First-principles data

- reduced-density amorphous InGaZnO$_{4}$ (ρ = 5.53 g cm⁻³), O atom (bonded to 1 Ga and 3 Zn; to 1 Ga and 2 Zn without the defect; 3.71 Å from the defect) at an O vacancy holding one H (charge -1; as H on metal; the missing O was bonded to 1 Ga and 2 Zn; nearest metals Ga at 1.6 Å, Zn at 2.4 Å, Zn at 2.8 Å, Zn at 3.3 Å and Ga at 3.3 Å): r2SCAN meta-GGA (remark: not checked against measurements; a learned potential made the glass; metals trap two of the electrons, and in HSE06 such forms are almost never as stable as charge +1; without the cell's charged background, about 0.2 eV higher per unit of positive charge; with the core hole its sign may differ) initial-state O 1s core-level shift (CLS) from the mean O binding energy in the defect-free film 0.14 eV, ΔE$_{B}$(O 1s, initial state) with respect to the same site in the defect-free cell 0.49 eV